Simulation summary

When RhCl(PF₃)₂* → RhCl(PF₃)* + PF₃* on Rh(211) precovered with 5.6 Al atoms/nm² (simulation cell of 1.78 nm² in the surface plane) is calculated with harmonic transition-state theory on r2SCAN+rVV10//rev-vdW-DF2 (remark: the same calculation in rev-vdW-DF2 missed its lab check on clean surfaces' barriers; an adsorbed state may be short-lived; it may split as it lands; the slab's lower magnetic state isn't used; may be too fast, as any rise to the separated fragments isn't counted), the base-10 logarithm of the forward reaction rate constant in s⁻¹ at 200 °C is 7.8, the base-10 logarithm of the forward reaction rate constant in s⁻¹ at 300 °C is 8.7 and the base-10 logarithm of the forward reaction rate constant in s⁻¹ at 400 °C is 9.3. When the elementary step SiBr<sub>2</sub>CH<sub>3</sub>* → CH<sub>3</sub>* + SiBr<sub>2</sub>* over Mo/Si-terminated MoSi<sub>2</sub>(110) (tetragonal phase) is calculated with harmonic transition-state theory on r2SCAN+rVV10//rev-vdW-DF2 (remark: the same calculation in rev-vdW-DF2 missed its lab check on barriers), the base-10 logarithm of the forward reaction rate constant in s⁻¹ at 200 °C is -3.7, the base-10 logarithm of the forward reaction rate constant in s⁻¹ at 300 °C is -0.9, the base-10 logarithm of the forward reaction rate constant in s⁻¹ at 400 °C is 1.1 and the log10 k<sub>b</sub> (s⁻¹ per site, unit coverages) at 300 °C is 4.7. We ran harmonic transition-state theory on r2SCAN+rVV10//rev-vdW-DF2 on Ir(Me-amd)(CO)<sub>2</sub>* → Ir(CH<sub>3</sub>NC(CH<sub>3</sub>)NCH<sub>2</sub>)(CO)<sub>2</sub>* + H* over Ir(111) at 5.6 preadsorbed CO per nm² (1.61 nm² cell, Me-amd: N,N'-dimethylacetamidinate) (remark: the same calculation in rev-vdW-DF2 missed its lab check on clean surfaces' barriers; may be too fast, as any rise to the separated fragments isn't counted) and found that its base-10 logarithm of the forward reaction rate constant in s⁻¹ at 200 °C is 5.1, its base-10 logarithm of the forward reaction rate constant in s⁻¹ at 300 °C is 6.1 and its base-10 logarithm of the forward reaction rate constant in s⁻¹ at 400 °C is 6.9. When F atom transfer from adsorbed AlClF<sub>2</sub> to the Al-terminated NiAl(100) surface, leaving AlClF* is calculated with harmonic transition-state theory on rev-vdW-DF2 (remark: this method missed its lab check on barriers), the base-10 logarithm of the forward reaction rate constant in s⁻¹ at 200 °C is 8.6, the base-10 logarithm of the forward reaction rate constant in s⁻¹ at 300 °C is 9.4, the base-10 logarithm of the forward reaction rate constant in s⁻¹ at 400 °C is 9.9, the log10 k<sub>b</sub> (s⁻¹ per site, unit coverages) at 300 °C is 9.3 and the log10 of the reactive sticking coefficient at 300 °C is 0.0. When CH<sub>3</sub>CH(CH<sub>3</sub>)OH* dissociation to CH<sub>3</sub>C(CH<sub>3</sub>)OH* and H* on the PhEt-covered Ru(0001) surface (1.3 PhEt/nm²) (1.59 nm² cell, PhEt: ethylbenzene) is calculated with harmonic transition-state theory on rev-vdW-DF2 (remark: this method missed its lab check on clean surfaces' barriers; may be too fast, as any rise to the separated fragments isn't counted), the base-10 logarithm of the forward reaction rate constant in s⁻¹ at 200 °C is 5.7, the base-10 logarithm of the forward reaction rate constant in s⁻¹ at 300 °C is 6.8 and the base-10 logarithm of the forward reaction rate constant in s⁻¹ at 400 °C is 7.7. We ran harmonic transition-state theory on rev-vdW-DF2 on the reaction Mo(CH2CHCH2)Cp(CO)2* → MoCp(CO)2* + CH2CHCH2* on Mo(110) precovered with 4.6 O per nm² (slab area 1.75 × 10⁻¹⁴ cm² per cell) (remark: this method missed its lab check on clean surfaces' barriers; may be too fast, as any rise to the separated fragments isn't counted) and found that its base-10 logarithm of the forward reaction rate constant in s⁻¹ at 200 °C is 7.8, its base-10 logarithm of the forward reaction rate constant in s⁻¹ at 300 °C is 8.6 and its base-10 logarithm of the forward reaction rate constant in s⁻¹ at 400 °C is 9.2. We ran harmonic transition-state theory on rev-vdW-DF2 on the reaction Al(CH3CH(CH2)CH3)(hfac)* → Al(hfac)* + CH3CH(CH2)CH3* on Al/Cu-terminated θ-CuAl2(101) (hfac: hexafluoroacetylacetonate) (remark: this method missed its lab check on barriers) and found that its base-10 logarithm of the forward reaction rate constant in s⁻¹ at 200 °C is 3.7, its base-10 logarithm of the forward reaction rate constant in s⁻¹ at 300 °C is 5.3, its base-10 logarithm of the forward reaction rate constant in s⁻¹ at 400 °C is 6.4 and its log10 k<sub>b</sub> (s⁻¹ per site, unit coverages) at 300 °C is 9.1. We ran harmonic transition-state theory on RPBE//rev-vdW-DF2 on the splitting of SiH<sub>3</sub>SiHSiH<sub>3</sub>* into SiH<sub>3</sub>SiH* and SiH<sub>3</sub>* on the (010) face of NiSi terminated by nickel and silicon (b the shortest axis, c the longest) (remark: the surface itself rearranges; an adsorbate has partly split) and found that its base-10 logarithm of the forward reaction rate constant in s⁻¹ at 200 °C is 10.6, its base-10 logarithm of the forward reaction rate constant in s⁻¹ at 300 °C is 11.1 and its base-10 logarithm of the forward reaction rate constant in s⁻¹ at 400 °C is 11.4. When the reaction AlH2(EtCp)* → AlH2* + (EtCp)* on Al/Ru-terminated RuAl(110) is calculated with harmonic transition-state theory on r2SCAN+rVV10//rev-vdW-DF2 (remark: the same calculation in rev-vdW-DF2 missed its lab check on barriers; an adsorbate's ring lies on the surface, and has nearly left its metal; close to its periodic image, so may depend on the cell's size; the barrier may be too low, as DFT didn't follow the whole path; the slab's lower magnetic state isn't used), the base-10 logarithm of the forward reaction rate constant in s⁻¹ at 200 °C is 1.0, the base-10 logarithm of the forward reaction rate constant in s⁻¹ at 300 °C is 3.2 and the base-10 logarithm of the forward reaction rate constant in s⁻¹ at 400 °C is 4.7.